First-principles data

Crystal, Symmetry, Case, Method, Mean Fermi velocity vF [×10⁵ m/s]
RbC8, Fddd, "r2SCAN structure, axes a < b < c", PBEsol, 6.64
CaPdIn2, Cmcm, "r2SCAN structure, axes a < c < b", LAK, 7.68
Y3Rh3Ga8, Immm, r2SCAN-optimized geometry with lattice parameters a < b < c, r2SCAN+SOC, 3.89
Sc2Ni, Fd-3m, after r2SCAN structural relaxation, PBEsol, 0.945